First-principles data

Formula, Space group, Theory, Result
RbAuTe, Pmma, HSE06, calculated band gap 1.96 eV
CuB6S3, F4132, r2SCANh, energy of formation -0.34 eV per atom
Co2InAl4, Cmcm, "a learned potential, on a structure that the potential relaxed and DFT didn't", "volume by a learned potential, on a structure that it relaxed and DFT didn't 14.50 Å³ per atom; formation energy by a learned potential, on a structure that it relaxed and DFT didn't -0.325 eV per atom; energy above rivals by a learned potential, on a structure that it relaxed and DFT didn't 84 meV per atom"
C-type AlP3O9, Cc, r2SCAN+rVV10, net moment 0.00 μB per atom